gas-phase dissociative attachment (e + SeH(SH) → SH + SeH⁻) by CCSD(T)//ωB97X-D3(BJ) (remark: not checked against measurements) -> thermochemical reaction threshold ΔE(0 K) 0.17 eV
F-substituted a-InGaZnO4 (initially bare, 1.7 O nm⁻² replaced, 2 F for each), 1.16 nm² cell by HSE06//r²SCAN+rVV10 (remark: one patch of a glass that a learned potential made) -> ΔV_vac relative to the unmodified surface, referenced to the bulk-like potential in the slab interior 0.15 eV
Sn on S's site in free-standing monolayer 2H-MoS2 by dielectric-dependent range-separated hybrid r²SCAN (remark: such values missed their lab check) -> (0/-) defect level above the top of the valence band 1.90 eV, (0/-) defect level below the bottom of the conduction band 0.85 eV, CTL (0/-1) w.r.t. vacuum -4.76 eV, (-/2-) defect level above the top of the valence band 2.84 eV, (-/2-) defect level below the bottom of the conduction band -0.09 eV, CTL (-1/-2) w.r.t. vacuum -3.82 eV
Ga vacancy near the interface of Al2O3 on GaN(0001), 3.4 Å into the GaN from interface 1, the Ga face, (0001), of GaN against Al2O3, at a site bonded to 4 N by TASK (remark: one site in one model; one charge is only metastable; the defect moves or rebonds away from this site; includes a wider rearrangement of the stack; not converged with the cell's size; the same calculation in HSE06 missed its lab check) -> (+4/+3) charge transition level above the VBM of GaN -0.14 eV
Pd (Fm-3m), interstitial N, most stable site without zero-point energy, N next to 4 Pd, N taken from NH3 with release of H2 by r2SCAN (remark: this method missed its lab check on heats of solution; run without spin, though r2SCAN would give the crystal moments) -> energy of solution ΔE_sol (ZPE not included) 2.28 eV
dissociative attachment process e + CoO2 → O⁻ + CoO in the gas phase by CCSD(T)//ωB97X-D3(BJ) (remark: not checked against measurements; a ground state's spin is unsure) -> thermochemical reaction threshold ΔE(0 K) 1.89 eV
H interstitial in an amorphous In-Zn mixed oxide (In:Zn = 1:5 by moles of metal), 150-atom sample no. 5 by r2SCAN (remark: a learned potential made the glass; the activation energy is too high, to judge by measurements) -> minimax barrier for long-range diffusion starting at the lowest-energy site, charge state +1 1.14 eV
O vacancy decorated with SH near the interface of amorphous HfO2 on amorphous In2O3, 0.6 Å into the amorphous In2O3 from interface 1 by HSE06 (remark: one site in one model; a metastable level; the glass itself may hold the carrier; the passivant doesn't stay bonded at the defect; this method missed its lab check) -> defect level (+2/+1) above EV of a-In2O3 0.69 eV